First-principles data

| compound | symmetry | system | functional | remark | result |
|---|---|---|---|---|---|
| BaMg2Si2 | I4/mmm | (100) surface, 6.9 Å film | HSEsol | - | N(E) within ~0.2 eV of EF 0.393 states/eV per atom |
| AuCuPdSn₂(112̄0) surface | P3m1 | film 8.8 angstroms in thickness | r2SCAN+SOC | - | N(E) within ~0.2 eV of EF 0.366 states/eV per atom |
| CaGe₃(100) surface | I4/mmm | film 7.6 angstroms in thickness | vdW-DF3-opt1 | - | N(E) within ~0.2 eV of EF 0.418 states/eV per atom |
| AlCu₂(101̄0) surface | P3̄m1 | film 14.2 angstroms in thickness | r2SCAN+D3(BJ)-ATM | doubtful: the cells may differ in a second way, such as a distortion that only some of them made, so their differences needn't come from the stated change | N(E) within ~0.2 eV of EF 0.299 states/eV per atom |
| CoCrV₄ | P4/mmm | - | DFT-PBEsol | - | N(E) within ~0.2 eV of EF 0.904 states/eV per atom; isotropic shear modulus μ (Hill approximation) 68.79 GPa; aggregate Young's modulus Y (VRH) 187.6 GPa; c11 349.5 GPa; c12 191.1 GPa; c13 155.5 GPa |
| CGe₂(100) surface | I4̄m2 | film 5.2 angstroms in thickness | DFT-PBEsol | - | N(E) within ~0.2 eV of EF 0.524 states/eV per atom |
| CHf₅N₄(100) surface | C2/m | film 9.2 angstroms in thickness | HSEsol | - | N(E) within ~0.2 eV of EF 0.217 states/eV per atom |
| Cr₃V₄ | Cm | - | DFT-r2SCAN | - | N(E) within ~0.2 eV of EF 0.981 states/eV per atom |
| Al₄CoNi₂Pt(110) surface | P4mm | film 4.1 angstroms in thickness | DFT-PBEsol | doubtful | N(E) within ~0.2 eV of EF 0.854 states/eV per atom; spin polarization ratio near the Fermi energy -18.75 % |
| GaSiSr(112̄0) surface | P6̄m2 | film 16.6 angstroms in thickness | HSE12s | - | N(E) within ~0.2 eV of EF 0.268 states/eV per atom |
| Cr3CoTe8 | C2/m | sheet, 1 layer | DFT-r2SCAN | - | N(E) within ~0.2 eV of EF 0.493 states/eV per atom; spin polarization ratio near the Fermi energy 16.32 %; maximum site-projected spin moment 3.006 μB |
| Ca₂Ga₆Zn | C2/m | - | r2SCAN+D3(BJ) | - | N(E) within ~0.2 eV of EF 0.304 states/eV per atom |
| PtSiZr(101̄0) surface | P6₃mc | film 7.3 angstroms in thickness | DFT-r2SCAN | - | N(E) within ~0.2 eV of EF 0.591 states/eV per atom |
| PtSeTe(010) surface | C2/m | film 6.0 angstroms in thickness | DFT-PBEsol | - | N(E) within ~0.2 eV of EF 0.562 states/eV per atom |
| CaTl3 | Pm-3m | (111) surface, 22.0 Å film | r2SCAN+SOC | - | N(E) within ~0.2 eV of EF 0.479 states/eV per atom |
| CuMg₄Zn | - | film, in (100) orientation,, roughly 13 Å in thickness, outermost Mg sites occupied by Cd | DFT-HSE06 | - | N(E) within ~0.2 eV of EF 0.311 states/eV per atom |
| MgZrNi2 | - | (010) film, about 10 Å thick (on the ordered crystal's own axes), with In for the outermost Mg | DFT-r2SCAN | - | N(E) within ~0.2 eV of EF 0.718 states/eV per atom |
| WMoCr | P3m1 | (11-20) surface, 8.6 Å film | DFT-HSE06 | - | N(E) within ~0.2 eV of EF 0.633 states/eV per atom |
| MgZr₃ | Pmmn | - | MS-B86bl | - | N(E) within ~0.2 eV of EF 0.941 states/eV per atom |
| Au₄HfSc(010) surface | C2/m | film 5.3 angstroms in thickness | HSE12s | - | N(E) within ~0.2 eV of EF 0.602 states/eV per atom |
| Ti2Cu3Al | Cmmm | - | DFT-r2SCAN | - | N(E) within ~0.2 eV of EF 0.540 states/eV per atom; spin polarization ratio near the Fermi energy 13.36 %; maximum site-projected spin moment 0.538 μB |
| AgAuPdSc(100) surface | I4̄m2 | film 8.0 angstroms in thickness | DFT-r2SCAN | - | N(E) within ~0.2 eV of EF 0.708 states/eV per atom |
| Nb₅V(010) surface | C2/m | film 13.6 angstroms in thickness | HSE12s | - | N(E) within ~0.2 eV of EF 1.162 states/eV per atom |
| MoNbSe₂Te₂ | Cm | - | rev-vdW-DF2 | - | N(E) within ~0.2 eV of EF 0.737 states/eV per atom |
| AuO₃Ra₂(001) surface | Immm | film 20.1 angstroms in thickness | r2SCAN+SOC | - | N(E) within ~0.2 eV of EF 0.070 states/eV per atom |
| PtNiCu3 | Imm2 | (110) surface, 8.4 Å film | DFT-PBEsol | - | N(E) within ~0.2 eV of EF 0.771 states/eV per atom |
| Al₄CuRu(101) surface | P4/nbm | film 11.7 angstroms in thickness | rev-vdW-DF2 | - | N(E) within ~0.2 eV of EF 0.444 states/eV per atom |
| Nb4VSn2 | R-3m | - | DFT-HSE06 | - | N(E) within ~0.2 eV of EF 0.425 states/eV per atom; spin polarization ratio near the Fermi energy 36.78 %; maximum site-projected spin moment 1.992 μB |
| Ca2AgCu2 | C2/c | (100) surface, 14.2 Å film | HISS | - | N(E) within ~0.2 eV of EF 0.398 states/eV per atom |
| tungsten digermanide(001) surface | Pnma | film 12.8 angstroms in thickness | DFT-r2SCAN | - | N(E) within ~0.2 eV of EF 0.318 states/eV per atom |
| Al₂Ba₃GeSi | - | film, in (100) orientation,, ~11 Å thick, indexed on the ordered crystal's axes, outermost Al replaced by Mg | DFT-HSE06 | - | N(E) within ~0.2 eV of EF 0.516 states/eV per atom |
| Ca₃Ga₃Ni₂(010) surface | C2/m | film 10.2 angstroms in thickness | DFT-PBEsol | doubtful | N(E) within ~0.2 eV of EF 0.526 states/eV per atom |